Si(100)-(2×1) surface with all dimers doubly occupied by H (one per dimer atom), recoil ejection of H from the surface, kick 25° from the outward normal at a random open azimuth to the H atom, which has 1 H-Si bond to the surface and is outermost, 1.18 nm² cell at 0 K
functional: r²SCAN molecular dynamics
remark: this method missed its lab check on differences between elements' cohesive energies; from the kinematics of one elastic head-on hit from behind, so not a sputtering threshold
minimum incident He ion energy to reach the recoil threshold: 5.86 eV
minimum incident Ne ion energy to reach the recoil threshold: 20.8 eV
minimum incident Ar ion energy to reach the recoil threshold: 39.2 eV
minimum incident Kr ion energy to reach the recoil threshold: 80.1 eV
minimum incident Xe ion energy to reach the recoil threshold: 124 eV
electron beam energy at the knock-on threshold: 1.73 keV